| Compound | Space group | Case | Method | Remark | Result |
|---|---|---|---|---|---|
| tetragonal Cs<sub>2</sub>TaBr<sub>4</sub>I<sub>2</sub> | I4/mmm, tetragonal | - | TM | - | volume 36 Å³ per atom |
| monoclinic SbS<sub>2</sub> | C2/m, monoclinic | 2D form, 2 layers | rVV10 | doubtful | ionization potential 5.3 eV |
| trigonal ordered PtS<sub>0.25</sub>Se<sub>1.75</sub> | P3m1, trigonal | neutral H interstitial, 36-atom cell | r2SCAN+D3(BJ) | - | density of states within about 0.4 eV of the Fermi level 0.176 states/eV per atom |
| rhombohedral Bi<sub>2</sub>FeAlO<sub>6</sub> | R-3, rhombohedral | - | MVS | not the ground state | largest spin moment on one atom 4.131 μB |